DFT results

When Ca2Ag (space group I4/mcm) is calculated with rev-vdW-DF2 (remark: doubtful: it includes the strain energy of another functional's geometry), the formation energy is -0.24 eV/atom. When MoSnSSe3 (space group P3m1) is calculated with HSE06 (remark: doubtful: it includes the strain energy of another functional's geometry), the formation energy is -0.25 eV/atom. When Li3Te2 (space group P4mm, tetragonal) is calculated with AM05, the formation energy is -0.70 eV/atom. We ran r2SCAN+D3(BJ) on YZrCu (space group P4/nmm, tetragonal) and found that its formation energy is -0.10 eV/atom. We ran LDA on Cd4MgSe4Te (space group Imm2, orthorhombic) (remark: doubtful: it includes the strain energy of another functional's geometry) and found that its formation energy is -0.60 eV/atom. We ran PBEsol on Na2SnCl5F (space group Cm) and found that its formation energy is -1.57 eV/atom. We ran OFR2 on AuSnAs (space group R3m, rhombohedral) and found that its formation energy is 0.03 eV/atom. We ran vdW-DF2 on BaPO3 (space group Fm-3m, cubic) and found that its formation energy is -2.09 eV/atom. We ran PBEsol on RhNiAl2 (space group Cm, monoclinic) and found that its formation energy is -0.75 eV/atom. We ran MS0 on Li4Sr3SnPbN6 (space group Cm) (remark: doubtful: the cell isn't fully relaxed) and found that its formation energy is -0.38 eV/atom. When Ti3NbW2Al2 (space group I4mm, tetragonal) is calculated with SCAN (remark: doubtful: it includes the strain energy of another functional's geometry), the formation energy is -0.29 eV/atom. We ran rev-vdW-DF2 on InHBrI (space group R3m, rhombohedral) and found that its formation energy is -0.25 eV/atom. When Cd2Al2Se3Te2 (space group P-3m1, trigonal) is calculated with r2SCAN+D3(BJ), the formation energy is -0.69 eV/atom. We ran r2SCAN+rVV10 on Ag2ZnSnS2Se2 (space group Fmm2) (remark: doubtful: it includes the strain energy of another functional's geometry) and found that its formation energy is -0.45 eV/atom. When RbRuO3 (space group R-3m, rhombohedral) is calculated with PBEsol, the formation energy is -1.27 eV/atom. When Cs2PbClI3Br2 (space group Fmm2) is calculated with r2SCAN, the formation energy is -1.31 eV/atom. We ran r2SCAN+D3(BJ)-ATM on Rb2Na2TiSe4 (space group C222) and found that its formation energy is -1.38 eV/atom. When CaCd3O4 (space group Pm-3m) is calculated with LDA (remark: doubtful: it includes the strain energy of another functional's geometry), the formation energy is -1.77 eV/atom. When Y6NbS12 (space group R-3, rhombohedral) is calculated with PBEsol, the formation energy is -1.79 eV/atom. We ran SevenNet-0 (machine-learned potential) on Sc4GaN5 (space group Immm, orthorhombic) and found that its formation energy is -1.59 eV/atom. We ran r2SCAN on TiAs2 (titanium diarsenide) (space group P6_422, hexagonal) and found that its formation energy is -0.50 eV/atom. When Zr2VC2N (space group P-3m1) is calculated with HSE06 (remark: doubtful: it includes the strain energy of another functional's geometry), the formation energy is -1.12 eV/atom. When SrSnCl6 (space group Fm-3m) is calculated with HSE06, the formation energy is -1.53 eV/atom. When Al3GaN2As2 (space group Cmm2, orthorhombic) is calculated with N12, the formation energy is -0.34 eV/atom. When chalcopyrite MgGeSb2 is calculated with PET-OMAD-S (machine-learned potential), the formation energy is -0.04 eV/atom. When Sr2ZnHg3Al4 (space group Amm2) is calculated with SCAN (remark: doubtful: it includes the strain energy of another functional's geometry), the formation energy is -0.48 eV/atom. When Ti3C (space group Immm, orthorhombic) is calculated with PBEsol, the formation energy is -0.47 eV/atom. When Pd2LiSn (space group Fm-3m, cubic) is calculated with AM05 (remark: doubtful: it includes the strain energy of another functional's geometry), the formation energy is -0.65 eV/atom. We ran r2SCAN on Ba2SiAl (space group R3m, rhombohedral) and found that its formation energy is -0.37 eV/atom. We ran HSE06 on Mg4CdZnO6 (space group Pm, monoclinic) and found that its formation energy is -2.16 eV/atom. When Na4Br3F (space group Pm-3m, cubic) is calculated with MS2 (remark: doubtful: it includes the strain energy of another functional's geometry), the formation energy is -1.83 eV/atom. When Ta5Fe (space group Cmmm) is calculated with HSE06, the formation energy is 0.18 eV/atom.